DFT results

With r2SCAN with HSE06's shift, we obtain for glassy H-Si-N (33 at.% Si and 17 at.% N, balance H, 2.175 g/cc) (remark: a learned potential made the glass; this method failed a lab check: refractive index) an index of refraction at 633 nm of 2.267.
Calculations on glassy silicon-nitrogen (60 at.% Si and 40 at.% N, 2.467 g/cc) with r2SCAN with HSE06's shift (remark: a learned potential made the glass; this method failed a lab check: refractive index) yield an index of refraction at 633 nm of 2.995.
With r2SCAN with HSE06's shift, we obtain for glassy Zn₀.₇₉W₀.₁₆Hf₀.₀₅O₁.₃₇ (remark: a learned potential made the glass) an index of refraction at 633 nm of 2.062.
Calculations on glassy Si–B–C (5 at.% Si, 5 at.% B and 90 at.% C, 3.424 g/cc) with r2SCAN with HSE06's shift (remark: a learned potential made the glass; this method failed a lab check: refractive index) yield an index of refraction at 633 nm of 2.828.
With r2SCAN with HSE06's shift, we obtain for glassy H-Si-C-N (30 at.% Si, 17 at.% C and 5 at.% N, balance H, 2.214 g/cc) (remark: a learned potential made the glass; this method failed a lab check: refractive index) an index of refraction at 633 nm of 2.261.
Calculations on glassy Zn₀.₅₅Si₀.₃Ga₀.₁₅O₁.₃₇₅ with r2SCAN with HSE06's shift (remark: a learned potential made the glass) yield an index of refraction at 633 nm of 1.763.
With r2SCAN with HSE06's shift, we obtain for amorphous Si94La6 oxynitride with 35% N (remark: a learned potential made the glass) an index of refraction at 633 nm of 1.690.
With r2SCAN with HSE06's shift, we obtain for amorphous Zn54In46 oxide (remark: a learned potential made the glass) an index of refraction at 633 nm of 2.177.
With r2SCAN with HSE06's shift, we obtain for glassy SiBLaOxNy (Si:B:La = 53:39:8, O:N = 55:45) (remark: a learned potential made the glass) an index of refraction at 633 nm of 1.748.
Calculations on glassy N-H-B-Si (30 at.% H, 17 at.% B and 15 at.% Si, balance N, 1.950 g/cc) with r2SCAN with HSE06's shift (remark: a learned potential made the glass; this method failed a lab check: refractive index) yield an index of refraction at 633 nm of 1.825.
Calculations on glassy In₀.₆₇Al₀.₃₃O₁.₅ with r2SCAN with HSE06's shift (remark: a learned potential made the glass) yield an index of refraction at 633 nm of 1.973.
With r2SCAN with HSE06's shift, we obtain for glassy H-Si-C-N (28 at.% Si, 27 at.% C and 7 at.% N, balance H, 2.409 g/cc) (remark: a learned potential made the glass; this method failed a lab check: refractive index) an index of refraction at 633 nm of 2.368.